Calculated properties

cubic dititanium carbide, lanthanum substitutional on titanium, 1-in-32 replacement by HSE (remark: doubtful: it includes the strain energy of another functional's geometry) → substitution energy 3.3 eV